HSE run on KTlAu₂I₄ (space group I222) finished: lattice constant a = 8.557 Å, lattice constant b = 8.646 Å, lattice constant c = 9.077 Å, density = 5.663 g/cm³, mean distance to the nearest neighbour = 2.829 Å, mean distance from Tl to its 14 nearest neighbours = 4.144 Å